[DFT (r2SCAN)] hexagonal Co3Ni2Ge3B in P63/mcm, #193: volume = 11.2 Å³/atom
[DFT (r2SCAN)] Y3Mg2AlSi2O12 garnet in I41/acd, #142: volume = 11.1 Å³/atom
[DFT (r2SCAN)] MgSc2Ga2O7 in P63mc, (10-10) surface: surface energy per unit area = 1.29 J/m^2
[DFT (r2SCAN)] tetragonal Y4Pd7Pt8 in P4/m, #83, helium interstitial defect (remark: in a cell of 38 atoms): binding energy of an extra helium atom to the host lattice = -1.12 eV, change in cell volume induced by one extra helium atom = 3.4 Å^3
[HSE06, as a correction to r2SCAN] hexagonal CsScO2 in P63/mmc, #194, (0001) slab: ionization energy of the lowest-energy surface (HSE06) = 2.22 eV, HSE06 electron affinity = -1.58 eV
[rev-vdW-DF2] rhombohedral Lu2TeS2 in R-3m, #166: E_form = -1.76 eV/atom
[r2SCAN+rVV10] orthorhombic Cs20Ag8BiAu2Ta9Te40 in F222, #22: E_form = -0.76 eV/atom
[DFT (r2SCAN)] MgHf8N8Cl8 in R-3: volume = 19.3 Å³/atom